We ran DFT (r2SCAN) on ScTaO4 (space group I-4m2) (remark: doubtful) and found that its orientationally averaged effective hole mass (harmonic average) is 1.847 m_0.
When Zn4Si3GeN8 (space group P1) is calculated with DFT (LDA) (remark: doubtful), the orientationally averaged effective hole mass (harmonic average) is 1.329 m_0.
When Ba4F4BrClI2 (space group I4mm) is calculated with PW91 (remark: doubtful), the orientationally averaged effective hole mass (harmonic average) is 1.158 m_0.
When NaLiCoAlO4 (space group Cm) is calculated with PBE+U, the orientationally averaged effective hole mass (harmonic average) is 5.218 m_0.
When Tl3NSe2S (space group Cm) is calculated with DFT (r2SCAN), the orientationally averaged effective hole mass (harmonic average) is 1.256 m_0.
When Al4Ta3NbO16 (space group Immm) is calculated with DFT-PBEsol, the orientationally averaged effective hole mass (harmonic average) is 1.640 m_0 and the ΔE_mix vs. Cmmm AlNbO4 and Cmmm AlTaO4 is 0.062 meV per atom.
When CsRbPtI6 (space group F-43m) is calculated with LAK (remark: doubtful), the orientationally averaged effective hole mass (harmonic average) is 0.877 m_0.
When InAlS3 (space group R32) is calculated with DFT-PBEsol, the orientationally averaged effective hole mass (harmonic average) is 0.650 m_0.
We ran PBE+rVV10L on ordered HfSe1.5S0.5 (space group Cm) and found that its orientationally averaged effective hole mass (harmonic average) is 0.312 m_0.
When M-YTaO4 is calculated with r²SCAN+D3(BJ)-ATM, the orientationally averaged effective hole mass (harmonic average) is 1.866 m_0.
We ran WC on HfZr2TiSO7 (space group C2) (remark: doubtful) and found that its orientationally averaged effective hole mass (harmonic average) is 1.270 m_0.
We ran DFT (LDA) on BaPbZrSnO6 (space group Pmm2) and found that its orientationally averaged effective hole mass (harmonic average) is 0.687 m_0.
We ran DFT (r2SCAN) on InGa2AlS6 (space group R3) and found that its orientationally averaged effective hole mass (harmonic average) is 0.648 m_0 and its ΔE_mix vs. R3 Ga3AlS6 and R3 In3AlS6 is 9.527 meV per atom.
When Pb3SiGe2Cl18 (space group R32) is calculated with PBE+D3(BJ), the orientationally averaged effective hole mass (harmonic average) is 3.285 m_0.
We ran r²SCAN+D3(BJ) on KNa2SbS4 (space group I-42m) and found that its orientationally averaged effective hole mass (harmonic average) is 1.131 m_0.
When Sn2SiGeO8 (space group Pmmm) is calculated with DFT-PBEsol, the orientationally averaged effective hole mass (harmonic average) is 1.669 m_0, the arithmetic mean of the Voigt and Reuss shear moduli is 105.2 GPa, the modulus of elasticity (Hill average) is 271.6 GPa, the highest Γ-point phonon frequency of the simulation cell is 859.6 cm-1, the isotropic Poisson ratio (VRH) is 0.291 and the polycrystalline P-wave velocity is 7.622 km/s.
When ScGaIn2O6 (space group R3) is calculated with DFT (LDA) (remark: doubtful), the orientationally averaged effective hole mass (harmonic average) is 1.951 m_0.
When ordered Sn0.5Ge0.5S2 (space group P2/m) is calculated with PBE+D3(BJ) (remark: doubtful), the orientationally averaged effective hole mass (harmonic average) is 0.789 m_0.
We ran DFT-PBE on Pb2ZrTiO6 (space group Imm2) and found that its orientationally averaged effective hole mass (harmonic average) is 0.557 m_0 and its ΔE_mix vs. Amm2 PbZrO3 and Amm2 PbTiO3 is 6.479 meV per atom.
When ScIn3O6 (space group R3) is calculated with DFT (LDA) (remark: doubtful), the orientationally averaged effective hole mass (harmonic average) is 1.937 m_0.
When Al4In2P2As3Sb (space group Cm) is calculated with DFT-PBEsol, the orientationally averaged effective hole mass (harmonic average) is 0.191 m_0 and the ΔE_mix vs. Cm In6P2As3Sb and Cm Al6P2As3Sb is 9.635 meV per atom.
When YInAl10N12 (space group P-1) is calculated with DFT-PBE (remark: doubtful), the orientationally averaged effective hole mass (harmonic average) is 0.868 m_0.
When SnGeSc2Sb2S8 (space group C222) is calculated with DFT-PBEsol (remark: doubtful: the gap is so narrow that the bands may be inverted), the orientationally averaged effective hole mass (harmonic average) is 0.096 m_0.
We ran DFT (r2SCAN) on Hf3SiO8 (space group Immm) and found that its orientationally averaged effective hole mass (harmonic average) is 1.714 m_0 and its ΔE_mix vs. P42/mnm SiO2 and P42/mnm HfO2 is 112.4 meV per atom.